HSE06 hybrid DFT predicts that the (110) surface plane of Fe₃Co₂Ni₃ in P4mm, tetragonal (8.6 Å film) (remark: doubtful: it includes the strain energy of another functional's geometry) has a surface energy γ of 1.60 J m⁻². PBEsol+D3 predicts that the (100) surface of BaBF5 in Pmn21 (7.4 Å film) (remark: doubtful: it includes the strain energy of another functional's geometry) has a surface energy γ of 0.59 J m⁻². r2SCAN+SOC predicts that the (112̄0) surface plane of SrPtAs in P6̄m2, hexagonal (6.4 Å film) (remark: doubtful: it includes the strain energy of another functional's geometry) has a surface energy γ of 1.04 J m⁻². HSE06 hybrid DFT gives the (100) surface plane of Au₇CuAl₂ in I4/mmm, tetragonal (8.3 Å film) (remark: doubtful: it includes the strain energy of another functional's geometry) a surface energy γ of 0.89 J m⁻². DFT (PBEsol) predicts that the (110) surface of Mg3Zn2Sn in P4/mmm (9.4 Å film) has a surface energy γ of 0.69 J m⁻². DFT (PBEsol) gives the (110) surface plane of Mg₂YAg in F4̄3m, cubic (12.4 Å film) a surface energy γ of 1.02 J m⁻². r2SCAN meta-GGA predicts that the (110) surface plane of YSc₄ in I4/m, tetragonal (20.7 Å film) has a surface energy γ of 1.31 J m⁻². MACE-MPA-0 (machine-learned potential) predicts that the (100) surface of Mn2CrGeN in I4/mcm (10.3 Å film) (remark: doubtful) has a surface energy γ of 1.51 J m⁻². r2SCAN+D3(BJ) predicts that the (110) surface plane of Y₃CuO₆ in P1̄, triclinic (8.6 Å film) (remark: doubtful: it includes the strain energy of another functional's geometry) has a surface energy γ of 1.41 J m⁻². vdW-DF2 gives the (101) surface plane of Y₃AgZn₂ in P4/mmm, tetragonal (10.1 Å film) (remark: doubtful: it includes the strain energy of another functional's geometry) a surface energy γ of 1.05 J m⁻². DFT (PBEsol) gives the (101) surface plane of VMo₄Ge₃ in I4/mcm, tetragonal (4.3 Å film) a surface energy γ of 1.90 J m⁻². DFT (PBEsol) predicts that the (001) surface plane of Ta₂Ti₃C₅ in Immm, orthorhombic (7.7 Å film) has a surface energy γ of 3.63 J m⁻². MACE-MPA-0 (machine-learned potential) gives the (110) surface plane of ZrTaRu in I4mm, tetragonal (11.3 Å film) a surface energy γ of 1.95 J m⁻². DFT (PBEsol) gives the (11-20) surface of WMoCrC3 in P3m1 (7.1 Å film) a surface energy γ of 3.76 J m⁻². PET-OMat-S (machine-learned potential) gives the (10-10) surface of LaPdIn in P-62m (19.7 Å film) a surface energy γ of 0.91 J m⁻². HSEsol gives the (001) surface of RuGa2 in Fddd (8.7 Å film) (remark: doubtful: it includes the strain energy of another functional's geometry) a surface energy γ of 2.16 J m⁻².